First-principles data

AlB2-type MgB2 in #191, substitutional Cu on the Mg site, 6.25% Cu
functional: GGA-PBEsol
density of states N(E) averaged over approximately EF ± 0.4 eV: 0.233 states/eV per atom

Al2SiTe in #122
functional: HSE06
theoretical band gap: 1.59 eV